Crystal, Space group, Case, Theory, Result
Mo₃O₂S₆, P321, -, r2SCAN+D4, formation energy -0.89 eV per atom
Pd₆P, I4/mmm, (116) surface plane, DFT-r2SCAN, surface energy σ 1.57 J/m²